tetragonal GePtO$_4$ [I4$_1$md, #109] by TM -> electron band mass 0.44 m0
MgZn3Hg2S6 [P1] by r²SCAN+SOC (remark: doubtful: it includes the strain energy of another functional's geometry) -> ΔE$_f$ -0.85 eV atom⁻¹
rhombohedral HgCrO$_2$ [R$\bar{3}$m, #166] by PET-OMat-S (machine-learned potential) -> bulk modulus 111 GPa
orthorhombic Co$_6$Zr$_5$Sc [Immm, #71], spin-restricted by GGA-PBEsol -> near-Fermi-level density of states (DOS, window half-width ≈ 0.4 eV) 1.033 states/eV per atom, energy relative to the ferromagnetically initialized state 2.92 meV per Co atom
orthorhombic HgSr$_2$PAs [Cmc2$_1$, #36] by SevenNet-0 (machine-learned potential) (remark: doubtful: it relaxed to a cell whose proportions differ from the given one's by over 8%) -> bulk modulus 32 GPa
tetragonal nickel(II) niobate [P4$_2$/mnm, #136] by HSE -> ΔE$_f$ -2.48 eV atom⁻¹
Sc4BiSe3 [Pmmm] by HSE -> near-Fermi-level density of states (DOS, window half-width ≈ 0.4 eV) 0.461 states/eV per atom
tetragonal URuGa5 [P4/mmm, tetragonal] by GGA-PBEsol (remark: not the ground state) -> volume per atom 17.5 Å³ per atom
LaLuAsBi [R3m] by r²SCAN -> near-Fermi-level density of states (DOS, window half-width ≈ 0.2 eV) 0.123 states/eV per atom
Pd6Cu2B [Fm-3m], +3% biaxial strain in the (001) plane by HSE -> calculated bandgap 0.00 eV
MnCo2B4 [Immm] by r²SCAN+rVV10 -> volume per atom 7.5 Å³ per atom
trigonal barium tetragermanate [P321, #150], (11$\bar{2}$0) biaxial strain, ε = +0.8% by GGA-PBEsol -> E(ε) − E(0) 0.840 meV/atom, mean in-plane stress σ$_∥$ (positive = tensile) 1.269 GPa
rhombohedral ordered AlAs$_{0.4}$Sb$_{0.6}$ [R$\bar{3}$m, #166], uniaxial strain ε = -1% along [0001] by r²SCAN -> a 3.856 angstrom, lattice constant c 49.45 angstrom, ρ 5.084 g cm⁻³, average nearest-neighbor distance 2.720 angstrom, min. Al–1NN distance 2.641 angstrom, longest Al bond length in the first coordination shell 2.891 angstrom
orthorhombic BiYLa$_2$Te$_2$ [Imm2, #44] by AM05 (remark: doubtful: it includes the strain energy of another functional's geometry) -> ΔE$_f$ -1.33 eV atom⁻¹
Ag6CdIn [P4/mmm] by HSE (remark: doubtful: the cells may differ in a second way, such as a distortion that only some of them made, so their differences needn't come from the stated change) -> near-Fermi-level density of states (DOS, window half-width ≈ 0.2 eV) 0.260 states/eV per atom
tetragonal In$_4$Rh$_2$Mn [P4/mmm, #123] by vdW-DF2 -> magnetization M 0.00 μB per atom
triclinic ordered Hf$_{2.5}$Zr$_{0.5}$Se$_4$ [P1, #1] by SCAN -> calculated bandgap 0.00 eV
Ag2MnSnS4 [I-4] by r²SCAN -> elastic Debye temperature θ$_D$ 206.4 K
rhombohedral SnCoCu$_2$ [R3m, #160], 2.5 GPa by GGA-PBEsol -> near-Fermi-level density of states (DOS, window half-width ≈ 0.2 eV) 0.867 states/eV per atom, spin polarisation in the vicinity of the Fermi level -57.23 %, highest spin magnetic moment among all atomic sites 1.321 μB
trigonal Tl$_2$PtF$_6$ [P$\bar{3}$m1, #164], uniaxial strain ε = -1.5% along [1$\bar{1}$00] by TPSS -> calculated smallest valence-to-conduction band gap at the same k-point 2.441 eV
fluorite-type Sn$_2$Pt [Fm$\bar{3}$m, #225], ε$_{biax}$ = +1.5% in the (111) plane, all other strains zero by GGA-PBEsol -> calculated bandgap 0.00 eV
W2Co3Ni3 [R32] by MACE-MPA-0 (machine-learned potential) -> shear modulus (VRH average) 78.29 GPa, Hill-averaged Young's modulus 214.4 GPa, single-crystal elastic constant C11 381.6 GPa, single-crystal elastic constant C12 243.6 GPa, single-crystal elastic constant C13 214.5 GPa, single-crystal elastic constant C33 353.0 GPa
Nb2RuCo3 [R-3m], +3% biaxial strain in the (0001) plane by r²SCAN -> near-Fermi-level density of states (DOS, window half-width ≈ 0.2 eV) 1.511 states/eV per atom, mean in-plane stress σ$_∥$ (positive = tensile) 11.58 GPa
K3MnCl5 [I4/mcm], spins alternating (101) planes by r²SCAN -> calculated smallest valence-to-conduction band gap at the same k-point 4.090 eV
trigonal RhIrBaO$_6$ [P312, #149], 4 GPa by MACE-MPA-0 (machine-learned potential) -> volume per atom 15.0 Å³ per atom
V3Se2Te4 [P-6m2] by r²SCAN+rVV10 -> highest spin magnetic moment among all atomic sites 1.332 μB
CoCuBi [F-43m] by HSE -> calculated bandgap 0.00 eV
Co3PtN [P-4m2] by DFT-LDA (remark: not the ground state) -> magnetization M 0.00 μB per atom
tetragonal CuMnZr$_4$ [P4/mmm, #123] by PET-OMat-S (machine-learned potential) -> ΔE$_f$ -0.08 eV atom⁻¹
trigonal Zn$_4$HgCdS$_6$ [P3m1, #156] by r²SCAN -> calculated smallest valence-to-conduction band gap at the same k-point 1.174 eV
MnNi2 [Immm] by SevenNet-l3i5 (machine-learned potential) (remark: not the ground state) -> lowest Γ-point phonon frequency excluding acoustic modes (imaginary reported as negative) 135.6 cm^-1
tetragonal tantalum monophosphide [I4$_1$md, #109], uniaxial strain ε = +2% along [001] by HSE -> volume per atom 15.8 Å³ per atom